At the r2SCAN+rVV10 level, a cubic TiNH(331) slab [F-43m] (remark: may be polar) shows a surface energy σ of 1.13 J/m².
According to r2SCAN+D4, the (101) surface of CuKrAt [P4/nmm] has a surface energy σ of 0.08 J/m².
At the r²SCAN level, a tetragonal TiRh2Cu(110) slab [P4/mmm] shows a surface energy σ of 2.35 J/m².
At the r2SCAN+rVV10 level, the (211) surface of LuRh [Pm-3m] shows a surface energy σ of 2.02 J/m².